DFT results

bare α-Al2O3(0001), etch step *AlBr + *O + HBr(g) → *AlBr-Br + *O-H (HBr splitting its H-Br bond; once the site has reacted with 1 HBr), 1.37 nm² cell
functional: HSE06-D3(BJ)//r2SCAN+rVV10
calculated electronic gap of the starting thin slab model, counting surface states: 5.66 eV
vacuum-referenced highest occupied eigenvalue of the slab prior to the step: -7.54 eV
position of the slab's lowest empty level prior to reaction, with the vacuum level set to zero: -1.89 eV

H-terminated Ge(110) (one H per surface Ge atom), etch step (*Ge)(*GeH)2Ge(OCH3) + HCl(g) → (*Ge)(*GeH)GeCl(OCH3) + *GeH2 (HCl breaking the Ge-Ge chain bond), 1.36 nm² cell
functional: HSE06-D3(BJ)//r2SCAN+rVV10
remark: its k-points omit Γ, so the gap may be too wide
calculated electronic gap of the starting thin slab model, counting surface states: 2.48 eV
vacuum-referenced highest occupied eigenvalue of the slab prior to the step: -5.02 eV
position of the slab's lowest empty level prior to reaction, with the vacuum level set to zero: -2.54 eV
calculated band gap of the thin slab at the transition state, including surface states: 2.12 eV
calculated thin-slab energy gap with the products still on the surface, taking surface states into account: 2.30 eV

α-cristobalite SiO2(101) with 4.9 single silanols per nm², reaction Ge-O-H* + LaCp3 → Ge-O-La(C5H5)2* + CpH (next cycle's ligand exchange; following O-H* + GeCl4 → O-GeCl3* + HCl and then O-GeCl3* + H2O → O-GeCl2(OH)* + HCl and then O-GeCl2(OH)* + H2O → O-GeCl(OH)2* + HCl and then O-GeCl(OH)2* + H2O → O-Ge(OH)3* + HCl; the grafted Ge is bonded to one O of the surface), 1.63 nm² cell
functional: HSE06-D3(BJ)//r2SCAN+rVV10
calculated E_gap (thin slab, incl. surface states, before reaction): 7.57 eV
position of the slab's highest filled level on the vacuum scale prior to the reaction step: -9.00 eV
slab ε_LUMO referenced to the vacuum level (before reaction): -1.44 eV
calculated thin-slab band gap including surface states at the transition state: 3.89 eV
calculated thin-slab band gap including surface states after the reaction and removal of any gaseous product: 4.38 eV
vacuum-aligned highest occupied eigenvalue of the slab in the final state without any gas-phase product: -5.88 eV

Si0.5Ge0.5(100)-(2×1), with one H on each dimer atom, etch step (*Ge)2(*GeH)SiF + HF(g) + H2O(g) → (*Ge)(*GeH)SiF2 + *GeH + H2O(g) (HF breaking the Si-Ge back bond, with H2O as the proton's relay), at the Si that starts bonded to F at 1.61, Ge at 2.38, Ge at 2.39 and Ge at 2.45 Å, whose 2.39 Å bond breaks, 1.22 nm² cell
functional: HSE06-D3(BJ)//r2SCAN+rVV10
remark: its k-points omit Γ, so the gap may be too wide; one random arrangement of the alloy
calculated electronic gap of the starting thin slab model, counting surface states: 2.03 eV
vacuum-referenced highest occupied eigenvalue of the slab prior to the step: -5.44 eV
position of the slab's lowest empty level prior to reaction, with the vacuum level set to zero: -3.41 eV
calculated thin-slab band gap including surface states after the reaction step and removal of any gaseous product: 2.15 eV
vacuum-aligned highest occupied level of the product slab, free of gaseous products: -5.62 eV
vacuum-aligned lowest unoccupied level of the product slab, free of gaseous products: -3.47 eV

H-terminated Si(110) (one H per surface Si atom), etch step (*Si)SiF3 → *SiF + SiF2(g) (SiF2 leaving; once the site has reacted with 2 HF), 1.25 nm² cell
functional: HSE06-D3(BJ)//r2SCAN+rVV10
remark: its k-points omit Γ, so the gap may be too wide
calculated electronic gap of the starting thin slab model, counting surface states: 2.50 eV
vacuum-referenced highest occupied eigenvalue of the slab prior to the step: -5.80 eV
position of the slab's lowest empty level prior to reaction, with the vacuum level set to zero: -3.30 eV
calculated band gap of the thin slab at the transition state, including surface states: 2.13 eV

clean GaP(110), etch step *PH2 + *PH → *P + PH3(g) (PH3 forming from PH2 and a neighbouring PH; once the site has reacted with 3 HCl), 1.25 nm² cell
functional: HSE06-D3(BJ)//r2SCAN+rVV10
remark: its k-points omit Γ, so the gap may be too wide; the product's form varies between like surfaces
calculated thin-slab band gap including surface states after the reaction step and removal of any gaseous product: 2.21 eV
vacuum-aligned highest occupied level of the product slab, free of gaseous products: -6.96 eV
vacuum-aligned lowest unoccupied level of the product slab, free of gaseous products: -4.74 eV

AlN(0001) covered with H, neutral Sb atom on N's site, H on three top atoms in four, 1.00 nm² cell
functional: HSE06-D3(BJ)//r2SCAN+rVV10
remark: includes a rearrangement of the surface; its k-points omit Γ, so the gap may be too wide
calculated E_gap (slab with surface states), Sb in the second atomic layer: 2.97 eV
highest occupied state of the slab with Sb in the second atomic layer, with respect to vacuum: -7.20 eV
lowest unoccupied level of the slab with Sb in the second atomic layer, relative to vacuum: -4.23 eV
calculated gap of the thin slab with its surface states (with Sb in the fourth atomic layer): 3.64 eV
highest occupied level of the slab (with Sb in the fourth atomic layer, relative to vacuum): -7.82 eV
lowest unoccupied level of the slab (with Sb in the fourth atomic layer, relative to vacuum): -4.17 eV

clean P/Si(001)-2×1, neutral In atom on Si's site, 2.36 nm² cell
functional: r2SCAN+rVV10
remark: includes a rearrangement of the surface; its k-points omit Γ, so the gap may be too wide
calculated gap of the thin slab with its surface states (with In in the third atomic layer (under a dimer row)): 0.32 eV